Calculated properties

gas-phase dissociative electron attachment e⁻ + Si(NMe2)(OMe) → Si(NMe2)⁻ + OCH3
functional: ωB97M-V//ωB97X-D3(BJ)
remark: not checked against measurements; a ground state's spin is unsure
thermochemical threshold energy at 0 K: 4.55 eV